Within LAK on r²SCAN geometries, a Zn atom (bonded to 4 O; 2.77 Å from the defect) at interstitial H (charge +1; as a hydroxyl; nearest metals Ga at 2.4 Å, Zn at 2.5 Å, Zn at 2.6 Å, Zn at 2.8 Å and Ga at 2.9 Å) in amorphous Ga-Zn oxide (Ga:Zn = 1:2) (remark: such values missed their lab check; a learned potential made the glass; includes a lasting rearrangement of the glass) is found to have a ⁶⁷Zn C_Q of 28.3 MHz.
A Zn atom (bonded to 4 O; 2.34 Å from the defect) at interstitial H (charge +1; as a hydroxyl; nearest metals Zn at 2.3 Å, Zn at 2.5 Å, In at 2.8 Å, In at 2.8 Å and In at 3.0 Å) in amorphous In-Zn-O with In:Zn = 1:3 was studied in LAK on r²SCAN geometries (remark: such values missed their lab check; a learned potential made the glass; includes a lasting rearrangement of the glass; the sign means little, as η is near 1), where its ⁶⁷Zn C_Q equals 11.7 MHz.
Within HSE06 on r²SCAN geometries, a Zn atom (bonded to 4 O at 1.87 to 2.08 Å) in amorphous Ga-Zn-O with Ga:Zn = 1:1 (defect-free, melt-quenched sample 3) (remark: such values missed their lab check; a learned potential made the glass) is found to have a ⁶⁷Zn C_Q of -23.5 MHz.
A Zn atom (with a share of the trapped electrons; neighbours O at 1.98, 2.08 and 2.16 Å; nearest metal Zn at 2.58 Å; 1.58 Å from the defect) at an O vacancy with one H 2.2 Å away (charge -1; as H on metal; the missing O was bonded to 4 Zn; the metals nearest to the vacant site are Zn at 1.6 Å, Zn at 1.6 Å, Zn at 1.9 Å, Zn at 2.3 Å and Zn at 3.4 Å) in amorphous In-Zn-O with In:Zn = 1:5 was studied in HSE06 on r²SCAN geometries (remark: such values missed their lab check; a learned potential made the glass; it may ionize in a larger cell; metals trap two of the electrons, and in HSE06 such forms are almost never as stable as charge +1), where its ⁶⁷Zn C_Q equals -18.7 MHz and its quadrupolar asymmetry equals 0.45.
Within r2SCAN, a Zn atom (bonded to 5 O at 1.94 to 2.41 Å) in amorphous Ga-Zn oxide (Ga:Zn = 1:5) (defect-free, quenched sample 7) (remark: such values missed their lab check; a learned potential made the glass) is found to have a ⁶⁷Zn C_Q of 28.6 MHz and a quadrupolar asymmetry of 0.72.